* Si(111), with one H on each top Si atom, recoil ejection of SiH from the surface, kick 25° from the outward normal at a random open azimuth to the group SiH as a whole, which has 3 Si-Si bonds to the surface and whose Si lies 1.50 Å below the highest atom, 1.15 nm² cell at 0 K: HSE06 on r²SCAN geometries (remark: the same calculation in r2SCAN missed its lab check on differences between elements' cohesive energies) frozen-atom removal energy (to take neutral SiH far away with every atom frozen) 7.10 eV